First-principles data

formula & space group & case & method & remark & result \\
\hline
hexafluorobutadiene adsorbed on Mo(110), with half a layer of O in threefold hollows (2×1) & - & coverage 0.89 per nm², intact & vdW-DF2 & not checked against measurements; a bond of the surface opens & E$_{ad}$ (negative values indicate attraction to the surface) -0.53 eV \\
Cl-terminated ($\bar{1}$11) surface of monoclinic HfO$_2$ with 9.2 Cl atoms per nm² & - & reaction Hf* + Cl* + HBr(g) → HfBr* + HCl(g) at a top Hf atom (originally bonded to 4 O and 3 Cl), in-plane supercell area: 1.31 nm2 & ωB97M-V//r2SCAN+rVV10 & not checked against measurements; includes the strain of a crowded layer; may include a rearrangement of the surface & ligand uptake energy (negative = exothermic) 0.02 eV \\
a-InGaZnO$_4$ (low density, 5.24 g/cc) & - & Zn atom (bonded to 4 O; 3.97 Å from the defect) at an O vacancy (charge 0; the missing O was bonded to 2 In and 1 Ga; nearest metals In at 1.7 Å, In at 1.8 Å, Ga at 2.2 Å, Ga at 2.9 Å and In at 3.4 Å) & HSE06 on r2SCAN geometries & such values missed their lab check; a learned potential made the glass & zinc-67 quadrupolar coupling C_Q 31.3 MHz \\
PtAl & P2$_1$3, #198 & freestanding NW (wire axis ∥ [100], D = 0.87 nm), periodic Al$_{10}$Pt$_{10}$ cell of 20 atoms, current parallel to the wire, at 300 K & r2SCAN meta-GGA & not checked against measurements & conductance in the ballistic limit (Fermi energy shifted by -0.2 eV) 3.18 G₀; conductance in the ballistic limit (Fermi energy shifted by -0.1 eV) 3.23 G₀; conductance in the ballistic limit (Fermi energy shifted by +0.1 eV) 2.97 G₀; conductance in the ballistic limit (Fermi energy shifted by +0.2 eV) 2.53 G₀ \\
gaseous Rh(CH3O)Cl2 & - & - & ωB97X-D3(BJ) & - & total dipole moment 3.08 D \\
the reaction CH3C(C)C(C)CH3* + O* → CH3C(C)C(C)CH2* + OH* on Ru(10-11) & - & - & optB88-vdW//rev-vdW-DF2 & the same calculation in rev-vdW-DF2 missed its lab check & reaction barrier referenced to the separately adsorbed reactants 1.12 eV \\
gas-phase DEA reaction AsHBr + e⁻ → AsH + Br⁻ & - & - & r2SCAN-D4//ωB97X-D3(BJ) & not checked against measurements & 0 K thermochemical threshold energy -0.61 eV \\
amorphous oxide of In and Ga in the atomic ratio 1:2 & - & O atom (bonded to 1 In and 2 Ga at 1.81 to 2.18 Å), no defects, quench #2 & r2SCAN meta-GGA & such values missed their lab check; a learned potential made the glass & oxygen-17 quadrupolar coupling C_Q 5.87 MHz; quadrupolar asymmetry 0.42 \\